Calculated properties

Formula  Symmetry  Functional  Remark  Net moment [μB/atom]
ThSn(PO4)2  P-1  r2SCAN  -  0.00
Cd2PI  I-42d, #122  r2SCAN+rVV10  -  0.00
GaIr2Ba3  P6_3/mmc, #194  r2SCAN  -  0.00
IrB3S3  Cmc2_1, #36  PBEsol  -  0.00
Ti2HfBa3O9  P-3m1, #164  r2SCAN+rVV10  -  0.00
Zr2BCl2  R-3m, #166  rev-vdW-DF2  -  0.00
Eu2H2S  P-3m1, #164  r2SCAN  -  2.80
LaBr2F  P6_3/mmc, #194  r2SCAN+D3  -  0.00
Ir2W  P2_1/m, #11  LDA  -  0.00
RhCuCs2F6  P-3m1, #164  r2SCAN  -  0.00
Ru2MoTiAs2  P2_1/m, #11  r2SCAN  -  0.07
Ca2ErCuH2  P4mm  r2SCAN  4f moments left out  0.05